{"compound": "NbSn₃S₈", "space_group": "P3̄m1", "method": "r²SCAN+rVV10", "remark": "doubtful: it includes the strain energy of another functional's geometry", "ΔH_f [eV per atom]": -0.69}